DFT results

crystal  symmetry  case  theory  remark  result
diamond-cubic germanium  Fd-3m  substitutional selenium (SeGe), +1 charge state with 1 unpaired e⁻, excluding scattering by free carriers  HSE06 (partly with r2SCAN force constants) + T-matrix and Boltzmann transport  the same calculation in r2SCAN missed its lab check on dopants that give free carriers; leaves out scattering by the defect's spin or reorientation; from a small supercell, whose images affect the defect strongly  n_defect for a 10% reduction in κ_L at room temperature 1.1e+19 cm^-3; n_defect for a 50% reduction in κ_L at room temperature 1.7e+20 cm^-3
monoclinic AlCu  C2/m  disorder due to antisite defects, LRO parameter 0.00, ordered = 1, random = 0, no phonons, orientation-averaged  r2SCAN + Kubo-Greenwood on PBEsol geometries  not checked against measurements; the lattice partly rebuilt itself on relaxing; a cell changed shape, which a film might not allow; not fully relaxed  residual electrical resistivity 61.5 μΩ-cm